First-principles data

F at the Σ11 (332)[1-10] symmetric tilt grain boundary in fcc Cu, substitutional at Cu site, 0.83 solute atoms/nm² by r2SCAN => minimum F–Cu separation 2.11 angstrom, net atomic charge of the F solute from Bader analysis -0.76 e, segregation-induced normal expansion of the grain boundary, relative to the undecorated boundary -0.01 angstrom